First-principles data

(100) CaCoNiGe2 surface in I-4m2, 7.9 Å film
functional: r²SCAN
vacuum work function: 4.16 eV

(10-10) KSrSb surface in P6_3/mmc, 20.0 Å film
functional: LDA
vacuum work function: 3.87 eV

TaSnS4 in C2/m, sheet, 5 layers
functional: rVV10
remark: doubtful
vacuum work function: 5.84 eV

(10-10) TiPd7Cu4 surface in P-3m1, 3.7 Å film
functional: HSE06
vacuum work function: 4.60 eV

AuSnAs, slab model of the (11-20) surface, about 8 Å thick (on the ordered crystal's own axes)
functional: PBEsol
vacuum work function: 4.60 eV

MnFeAl in I4mm, (110) surface, 9.4 Å film
functional: HSE12
remark: doubtful
vacuum work function: 4.51 eV

(11-20) Ba6Pd2Zn surface in P-31m, 7.9 Å film
functional: HSE06
vacuum work function: 2.20 eV

(0001) hexagonal Ti3Sn surface, 9.4 Å film
functional: PBEsol
vacuum work function: 4.40 eV

(10-11) Mg4Au2In surface in R-3m, 11.9 Å film
functional: HISS
vacuum work function: 3.76 eV

(001) Ti2NbPd8 surface in C2/m, 18.0 Å film
functional: v2-sregTM
vacuum work function: 4.11 eV

RhCo3Ni2 in P3m1, (11-20) surface, 5.1 Å film
functional: r²SCAN
vacuum work function: 4.44 eV

Mo2Ru5 in R-3m, (0001) surface, 15.5 Å film
functional: r²SCAN
vacuum work function: 4.75 eV

(100) Ge9C surface in Imm2, 5.8 Å film
functional: HSE06
vacuum work function: 4.80 eV

(10-11) Ta2Nb2C3 surface in R-3m, 10.7 Å film
functional: PBEsol
remark: doubtful: the cells may differ in a second way, such as a distortion that only some of them made, so their differences needn't come from the stated change
vacuum work function: 4.47 eV

Al2Cu, slab model of the (010) surface, about 8 Å thick ({110} on the underlying cubic axes), with Co for the outermost Cu
functional: r²SCAN
vacuum work function: 4.30 eV

Nb6Ni7, slab model of the (10-11) surface, about 8 Å thick, with Ta for the outermost Nb
functional: r²SCAN
vacuum work function: 4.27 eV

(101) YHf4Ru5 surface in P4/mmm, 12.7 Å film
functional: HSE06
vacuum work function: 3.43 eV

AgSnSb in F-43m, (110) surface, 4.8 Å film
functional: LDA
remark: doubtful
vacuum work function: 4.63 eV

CaPtAl, slab model of the (100) surface, about 7 Å thick, with Si for the outermost Al
functional: HSE06
vacuum work function: 4.10 eV

V2Ru in P-3m1, (10-10) surface, 10.9 Å film
functional: r²SCAN
vacuum work function: 4.19 eV

ScMoC2, slab model of the (11-20) surface, about 8 Å thick (on the ordered crystal's own axes), with Y for the outermost Sc
functional: HISS
remark: doubtful
vacuum work function: 3.03 eV

Nb5TiC6 in C2/m, (010) surface, 14.1 Å film
functional: r²SCAN
vacuum work function: 3.70 eV

(010) WMoSiGe3 surface in Cm, 6.5 Å film
functional: r²SCAN
vacuum work function: 4.84 eV

titanium monoselenide, slab model of the (11-20) surface, about 8 Å thick
functional: BLYP
vacuum work function: 3.53 eV

(11-20) CaZnSi surface in P6_3/mmc, 4.2 Å film
functional: PBEsol
vacuum work function: 3.29 eV

ScMnPt2 in I4/mmm, (100) surface, 4.1 Å film
functional: r2SCAN+rVV10
vacuum work function: 4.11 eV

Ti3Co in Imm2, (100) surface, 7.1 Å film
functional: r²SCAN
vacuum work function: 3.64 eV

(100) MgNiIn surface in Pnma, 17.0 Å film
functional: HSE12s+SOC
vacuum work function: 3.93 eV

(001) Y5GeTe4 surface in I4/m, 12.0 Å film
functional: r2SCAN+rVV10
vacuum work function: 3.04 eV

(100) Ni7As2Te surface in I4/mmm, 5.7 Å film
functional: r²SCAN
vacuum work function: 4.69 eV

(100) BaGa2Ge2 surface in Cmcm, 8.8 Å film
functional: HSEsol
vacuum work function: 3.26 eV

SrPdAl3, slab model of the (100) surface, about 13 Å thick
functional: r²SCAN
vacuum work function: 3.81 eV